PET-OMat-S (machine-learned potential) predicts that monoclinic Mg₃Y₃LuCo₂ in No. 6 has a mean atomic volume of 23.5 Å3/atom. HSE12s+SOC predicts that the (110) face of tetragonal Ga₂AsBi in No. 122 (d_slab = 19.1 Å) has an E_vac − E_VBM of 4.42 eV. WC gives the (100) face of orthorhombic Au₂Ag in No. 63 (d_slab = 4.1 Å) (remark: doubtful: it includes the strain energy of another functional's geometry) a surface energy σ of 1.38 J/m^2. r²SCAN+rVV10 predicts that a selenium substitutional on oxygen (Se(O)) in cubic KTaO₃ in No. 221 (1 out of 24) has a calculated widest gap in the density of states around EF of 2.057 eV and a calculated energy separation between the highest filled and lowest empty states of 2.057 eV. Experimentally, undoped KTaO3 (perovskite, Pm-3m) has a band gap of 3.5 eV (approximate). SOGGA gives rhombohedral Sc₄Hf₃TaN₈ in No. 166 a density of electronic states g(E) within roughly 0.4 eV on either side of the Fermi level of 0.257 states/eV per atom. HSE06 hybrid DFT gives cubic Cu₆InO₈Cl in No. 225 a density of electronic states g(E) within roughly 0.4 eV on either side of the Fermi level of 0.371 states/eV per atom. MACE-MPA-0 (machine-learned potential) predicts that a rhenium substitutional on tantalum (Re(Ta)) in C15 TaCr₂ (1 out of 8) has a substitution energy of 0.34 eV. PET-MAD-S 1.6 (machine-learned potential) predicts that neutral interstitial nitrogen (Nᵢ) in tetragonal TaNb₈ in No. 139 (27-atom simulation cell, Ta-rich chemical potentials) has an E_form of -2.80 eV. r2SCAN meta-GGA gives neutral interstitial oxygen (Oᵢ) in trigonal VTiTaC₃ in No. 156 (cell size N_atoms = 24) a density of electronic states g(E) within roughly 0.4 eV on either side of the Fermi level of 0.299 states/eV per atom. MEAM (force field) predicts that hexagonal ZrCu₃ in No. 194 has a mean atomic volume of 14.4 Å3/atom. DFT-LDA predicts that a bismuth substitutional on tellurium (Bi(Te)) in trigonal PtSeTe in No. 164 (doped with 25% bismuth) has a density of electronic states g(E) within roughly 0.4 eV on either side of the Fermi level of 0.371 states/eV per atom. DFT (PBEsol) gives the (110) surface of RbKBrI in P4/mmm (10.4 Å film) a CBM depth below vacuum of 1.70 eV. OFR2 predicts that CaPtN in P42/mmc has a density of electronic states g(E) within roughly 0.4 eV on either side of the Fermi level of 0.301 states/eV per atom. rVV10 predicts that a neutral I-on-Ru antisite in RuI3 in P-31m (24-atom cell) has a density of electronic states g(E) within roughly 0.4 eV on either side of the Fermi level of 0.941 states/eV per atom, a spin polarization near the Fermi level of -21.01 %, a cell spin magnetic moment of 3.133 μ_B and a maximum local spin moment of 0.508 μ_B. r2SCAN meta-GGA gives a tantalum substitutional on molybdenum (Ta(Mo)) in orthorhombic CaMoO₃ (1 out of 8) a unit cell dimension a of 5.594 Å, a unit-cell parameter b of 7.769 Å, a c lattice constant of 5.429 Å, an average nearest-neighbor distance at the 6-coordinate dopant site of 1.983 Å and a change in average atomic volume of 0.537 %. HSE06 hybrid DFT predicts that monoclinic ordered Mg₀.₅Zn₀.₅Se₀.₇₅Te₀.₂₅ in No. 8 has a mean atomic volume of 26.3 Å3/atom. HISS gives a neutral Sn vacancy in Mg2TiSn in P4/mmm (32-atom cell) a density of electronic states g(E) within roughly 0.4 eV on either side of the Fermi level of 0.385 states/eV per atom. optPBE-vdW gives monoclinic ordered Sc₃Hf₀.₅Zr₀.₅O in No. 8 a density of electronic states g(E) within roughly 0.4 eV on either side of the Fermi level of 1.081 states/eV per atom. HSE06 hybrid DFT predicts that the (001) face of monoclinic Hf₂Mo₂C₃ in No. 12 (d_slab = 5.2 Å) has a density of electronic states g(E) within roughly 0.2 eV on either side of the Fermi level of 0.427 states/eV per atom. DFT (PBEsol) predicts that O substituting for F in SrCaF2 in R-3m (6.25% O) (remark: doubtful: the average over energy may be far from the value at the Fermi level itself, and can even change the other way) has a density of electronic states g(E) within roughly 0.4 eV on either side of the Fermi level of 0.298 states/eV per atom. DFT (PBEsol) gives the (10-11) surface of Ni3Cu2 in R-3m (8.5 Å film) a surface energy σ of 2.40 J/m^2. HSE06 hybrid DFT gives a neutral Mg vacancy in Ca5Mg in P4/mmm (24-atom cell, Ca-rich) (remark: doubtful: it includes the strain energy of another functional's geometry) an E_form of 0.65 eV. HSE06 hybrid DFT gives a lead substitutional on aluminum (Pb(Al)) (4-fold site) in tetragonal CaAgAl₆ in No. 123 (1 out of 24) a substitution energy of 0.92 eV. r2SCAN meta-GGA predicts that the (110) face of orthorhombic KNaPdSe₂ in No. 36 (d_slab = 3.6 Å) has an E_vac − E_VBM of 3.53 eV.